Calculations on Ta(CH<sub>3</sub>)<sub>4</sub>Cl adsorbed on the (110) facet of Al<sub>3</sub>Ta with Al as the terminating layer with r²SCAN+rVV10//rev-vdW-DF2 (remark: the same calculation in rev-vdW-DF2 missed its lab check) yield a ΔE<sub>form</sub> (ref. Ta(s), CH<sub>4</sub>(g), HCl(g), H<sub>2</sub>(g)) of 1.23 eV.

Calculations on Hf(N(CH3)2)2(NH3) adsorbed on Hf/N-terminated HfN(100) with rev-vdW-DF2 (remark: this method missed its lab check; the program warned about an electronic state) yield a ΔE<sub>form</sub> (ref. Hf(s), CH<sub>4</sub>(g), NH<sub>3</sub>(g), H<sub>2</sub>(g)) of 0.28 eV.

With optB88-vdW//rev-vdW-DF2, we obtain for CH adsorbed on F-precovered Ru(0001) with 7.9 F atoms per nm² (in-plane cell area 1.02 nm²) (remark: the same calculation in rev-vdW-DF2 missed its lab check on clean surfaces) a formation energy relative to CH<sub>4</sub>(g) and H<sub>2</sub>(g) of 0.59 eV and an adsorption energy difference from the bare surface (positive if weaker) of 0.11 eV.

Calculations on the surface monovacancy on fcc Rh(100) (unreconstructed) with DFT-PBEsol (remark: not checked against measurements) yield an energy of formation, E<sub>f</sub>, measured from the bulk of 0.76 eV.